Computed values

| Formula | Symmetry | Theory | Reflectance (λ = 450 nm) [%] | Reflectance (λ = 550 nm) [%] | Reflectance (λ = 633 nm) [%] | Reflectance (λ = 650 nm) [%] |
|---|---|---|---|---|---|---|
| Al3CuIrRhHf3 | #174 | r²SCAN | 53 | 54 | 58 | 59 |
| Al3Zn4AgCa2 | #115 | r²SCAN | 54 | 54 | 69 | 70 |
| WPd2 | Immm | r²SCAN | 56 | 56 | 58 | 58 |
| Ga2La | #141 | r²SCAN | 47 | 48 | 47 | 47 |
| Ta7Ir | Pm-3 | r²SCAN | 61 | 60 | 59 | 60 |
| Ca2PtIn3 | P63/mmc | r²SCAN | 54 | 56 | 56 | 57 |
| Al3Ni4Ge | #146 | r²SCAN | 51 | 50 | 54 | 52 |
| ZnAu2LaSi | #119 | r²SCAN | 51 | 61 | 59 | 59 |